Computed values

| Formula | Symmetry | Case | Theory | Remark | Result |
|---|---|---|---|---|---|
| triclinic ZrSn3SSe7 | P1, No. 1 | Cl-on-Se substitution (site 1 of 7), 1 in 14 | rVV10 | - | substitution energy -1.6 eV |
| chalcopyrite CdSiAs2 | I-42d | Ga substituting for Cd, 1 in 10 | r²SCAN | - | unit cell dimension a 5.902 Å; c-axis lattice parameter 10.98 Å; average distance from the dopant site to its 4 nearest neighbors 2.543 Å; ΔV/V (per-atom volumes) -0.152 % |
| tetragonal Hf5BN4 | I4/m, No. 87 | O-on-N substitution, 1 in 12 | r2SCAN+D3(BJ) | - | DOS near EF (about ±0.4 eV) 0.241 states/eV per atom |
| trigonal CsSrBiBr6 | P312, No. 149 | - | GGA-PBEsol | - | unit cell dimension a 7.646 Å; c-axis lattice parameter 7.765 Å; density 3.839 g/cc; nearest-neighbor distance averaged over all atoms 2.962 Å; minimum interatomic distance 2.862 Å |
| rhombohedral ordered In0.5Ga0.125Al0.375Sb | R3m, No. 160 | Pb-on-In substitution (site 1 of 2), 1 in 8 | HSE06 | doubtful: it includes the strain energy of another functional's geometry | substitution energy 1.3 eV |
| trigonal Al2C | P-3m1, No. 164 | (11-20) face, 7.7 Å film | MVS | - | vacuum work function 4.8 eV |
| monoclinic TiMoSeTe3 | C2/m, No. 12 | free-standing 2D crystal, 2 layers | LDA | - | DOS near EF (about ±0.2 eV) 0.754 states/eV per atom |
| monoclinic GeGaF5 | C2/c, No. 15 | - | GGA-PBEsol | - | mean atomic volume 14 Å3/atom |